Computed values

Crystal, Symmetry, Case, Functional, Surface energy σ [J/m²]
Mn3Ni2, P4/mmm, "(101) face, 10.8 Å thick film", DFT-r2SCAN, 2.02